DFT results

alpha-Al2O3, N–C complex (N_O–C_Al), q = +1, S = 1/2, approximately C1 symmetry by DD-PBE0 on HSE06 geometries (remark: this charge is never the stable one) → net spin on all the Al atoms 0.00 electrons, net spin on all the C atoms 0.01 electrons, net spin on all the N atoms 0.66 electrons, net spin on all the O atoms 0.33 electrons